First-principles data

- clean (100) facet of the cubic polymorph of TaN (distorted structure), surface Ta atom (bonded to 5 N, and to O of the adsorbate; 0.5 Å below the adsorbate-free surface's top heavy atom; one of 4 alike) beside intact adsorbed Ti(OiPr)4, coverage 0.65 per nm²: r2SCAN ΔSCF on r2SCAN+rVV10 geometries (remark: its lab check passed, but had no case like this; the thin slab distorts; the surface is metastable, as it has a lower form; the slab is probably too thin, so it may be 0.4 eV off; its calibration, in a metal, may not carry over) Ta 4f7/2 binding energy (referenced to the Fermi level, calibrated to one measured line) 23.96 eV
- pristine tantalum (110) substrate, surface Ta atom (bonded to 10 Ta, and to 2 O of the adsorbate; 0.1 Å above the adsorbate-free surface's top heavy atom) beside reacted O2 (split into 2 × O (on Ta)), coverage 0.81 per nm²: PBEsol ΔSCF on r2SCAN+rVV10 geometries (remark: other products may be lower) Ta 4f7/2 binding energy (referenced to the Fermi level, calibrated to one measured line) 22.62 eV, XPS chemical shift of Ta 4f7/2 from the substrate component 1.05 eV